Measurements on TaSe2 (R-3m) find a density of 8.593 g/cm³ (CdCl2 type, powder, X-ray density). With optB86b-vdW, we obtain for TaSe2 (R-3m) a density of 8.42 g/cm³, an energy above competing phases of 27 meV/atom and a states at Fermi level of 0.56 per eV per atom.